Within PBE+D3(BJ), Sb substituting for W in WMoS2Se2 in P-6m2 (1 in 4) is found to have a length of lattice vector a of 3.301 Å, a unit-cell parameter c of 12.25 Å, a ⟨d⟩ from the doped site to its 6 NNs of 2.561 Å and a volumetric strain based on volume per atom of 4.067 %.
Within r2SCAN meta-GGA, a cadmium substitutional on gallium in zinc-blende GaSb in F-43m (6.25% Cd substitution) is found to have a length of lattice vector a of 6.149 Å, a ⟨d⟩ from the doped site to its 4 NNs of 2.759 Å and a volumetric strain based on volume per atom of 0.760 %.
orthorhombic Ir1 O8 Ru3 in Pmmm was studied in DFT (PBE), where its length of lattice vector a equals 3.139 Å, its b equals 6.399 Å and its unit-cell parameter c equals 6.400 Å.
Within rev-vdW-DF2, trigonal S6 Ti2 Zr1 in P-3m1 is found to have a length of lattice vector a of 3.489 Å and a unit-cell parameter c of 17.06 Å.
Within DFT (PBEsol), a selenium substitutional on arsenic (site 2 of 3) in monoclinic Al3 As5 In2 in Cm (1 of 15 replaced) is found to have a length of lattice vector a of 7.155 Å, a b of 20.78 Å, a unit-cell parameter c of 4.116 Å, a ⟨d⟩ from the doped site to its 4 NNs of 2.645 Å and a volumetric strain based on volume per atom of 0.799 %.
Within DFT (PBE), a boron substitutional on silicon in tetragonal Mg2 N4 Si1 Sn1 in I-4 (1 of 4 replaced) is found to have a length of lattice vector a of 4.723 Å, a unit-cell parameter c of 8.785 Å, a ⟨d⟩ from the doped site to its 4 NNs of 1.616 Å and a volumetric strain based on volume per atom of -1.797 %.
Within DFT (PBE), a tin substitutional on titanium in tetragonal C1 Hf1 N2 Ti2 in I4/mmm (1 of 10 replaced) is found to have a length of lattice vector a of 3.163 Å, a unit-cell parameter c of 13.09 Å, a ⟨d⟩ from the doped site to its 6 NNs of 2.239 Å and a volumetric strain based on volume per atom of 2.327 %.
orthorhombic Co3 Fe1 in Pmmm was studied in DFT (PBEsol), where its length of lattice vector a equals 2.468 Å, its b equals 3.474 Å, its unit-cell parameter c equals 4.934 Å, its crystallographic density D_x equals 9.131 g/cm^3, its avg. NN distance r_NN equals 2.441 Å and its shortest nearest-neighbor distance equals 2.423 Å.
An aluminum substitutional on zinc in trigonal Cd1 S2 Zn1 in P3m1 (1 of 9 replaced) was studied in r2SCAN meta-GGA, where its length of lattice vector a equals 3.981 Å, its unit-cell parameter c equals 6.607 Å, its ⟨d⟩ from the doped site to its 4 NNs equals 2.313 Å and its volumetric strain based on volume per atom equals 1.149 %.
InGa2SbBi2 in P3m1 was studied in r2SCAN meta-GGA, where its length of lattice vector a equals 4.544 Å and its unit-cell parameter c equals 11.12 Å.
Within DFT (PBEsol), Ag substituting for Cu in L10 AuCu in P4/mmm (12.5% Ag) is found to have a length of lattice vector a of 2.817 Å, a unit-cell parameter c of 3.649 Å, a ⟨d⟩ from the doped site to its 12 NNs of 2.771 Å and a volumetric strain based on volume per atom of 2.298 %.
A ruthenium substitutional on iron (next to 4 Fe and 8 Ni) in tetragonal Co1 Fe3 Ni2 in P4/mmm (doped with 8.33% ruthenium and biaxially strained by +1% in the (001) plane) was studied in DFT (PBE), where its length of lattice vector a equals 2.542 Å, its unit-cell parameter c equals 10.66 Å, its ⟨d⟩ from the doped site to its 12 NNs equals 2.553 Å and its volumetric strain based on volume per atom equals 0.830 %.
A sheet of Ti2Cl3Br3 was studied in DFT (PBE), where its length of lattice vector a equals 6.352 Å and its vertical distance between the top and bottom atoms equals 2.898 Å.
monoclinic Al3 As4 Ga1 in Pm was studied in DFT (PBE), where its length of lattice vector a equals 7.024 Å, its b equals 4.059 Å, its unit-cell parameter c equals 13.45 Å and its angle between the a and c axes of the conventional cell equals 100.1 degrees.
Ru2CoNiAl2 in P2/m was studied in DFT (PBE), where its length of lattice vector a equals 4.092 Å, its b equals 2.999 Å, its unit-cell parameter c equals 6.517 Å, its crystallographic density D_x equals 8.173 g/cm^3, its avg. NN distance r_NN equals 2.498 Å and its average distance d_avg from Ni to the 8 nearest atoms equals 2.525 Å.
A tin substitutional on indium in L12 Ag3In (1 of 8 replaced) was studied in DFT (PBE), where its length of lattice vector a equals 4.241 Å, its ⟨d⟩ from the doped site to its 12 NNs equals 3.011 Å and its volumetric strain based on volume per atom equals 0.551 %.